Q: What does r²SCAN+rVV10 give for a bilayer with CdCl2 on top of BiOBr?
A: The binding energy is 9.75 meV/Å², the spacing is 3.39 Å and the interface dipole is -0.0463 eV.

Task: estimate the r²SCAN+rVV10 result for a bilayer with WSSe on top of HfSeS.
Answer: binding energy 15.7 meV/Å², spacing 3.50 Å and interface dipole -0.0519 eV

Task: estimate the r²SCAN+rVV10 result for Ca(OH)2 on MoS2.
Answer: binding energy 13.9 meV/Å², spacing 2.33 Å and interface dipole -0.189 eV

Task: estimate the r²SCAN+rVV10 result for ZrSeS on MoTeS.
Answer: binding energy 15.5 meV/Å², spacing 3.30 Å and interface dipole 0.00116 eV

Task: estimate the r²SCAN+rVV10 result for a bilayer with CdBr2 on top of CdI2.
Answer: binding energy 9.13 meV/Å², spacing 3.67 Å and interface dipole -0.0410 eV

Q: What does r²SCAN+rVV10 give for a bilayer with MoSi2N4 on top of WTe2?
A: The binding energy is 19.0 meV/Å², the spacing is 3.60 Å and the interface dipole is -0.137 eV.

Q: What does r²SCAN+rVV10 give for a bilayer with PtSe2 on top of ZrSeS?
A: The binding energy is 14.3 meV/Å², the spacing is 3.34 Å and the interface dipole is -0.0694 eV.

Task: estimate the r²SCAN+rVV10 result for a bilayer with LaOBr on top of In2Se3-down.
Answer: binding energy 10.4 meV/Å², spacing 3.53 Å and interface dipole -0.0488 eV

Task: estimate the r²SCAN+rVV10 result for a bilayer with AlOCl on top of MoO3.
Answer: binding energy 7.80 meV/Å², spacing 3.00 Å and interface dipole -0.00865 eV

Q: What does r²SCAN+rVV10 give for a bilayer with HfSeS on top of SnSe2?
A: The binding energy is 13.1 meV/Å², the spacing is 3.38 Å and the interface dipole is 0.0255 eV.

Task: estimate the r²SCAN+rVV10 result for Mo0.5W0.5S2 on PtTeS.
Answer: binding energy 16.5 meV/Å², spacing 3.31 Å and interface dipole -0.127 eV

Task: estimate the r²SCAN+rVV10 result for BN on In2Se3-oct.
Answer: binding energy 14.2 meV/Å², spacing 3.47 Å and interface dipole -0.180 eV